compound, space group, system, functional, remark, largest spin moment on one atom [μB]
orthorhombic Rb₂VCl₃F, #71, "(100) surface plane, 6.3 Å thick layer", DFT-r2SCAN, not the ground state, 2.344